First-principles data

crystal & symmetry & case & theory & distance from the H atom to its nearest neighbour, Al (charge -2) [Å] & displacement of the H atom from the lattice site (charge -2) [Å] \\
\hline
GaAl$_3$P$_4$ & P-43m & H-for-P substitution (H$_{P}$), ordered phase of the alloy & HSE06 & 1.70 & 1.70 \\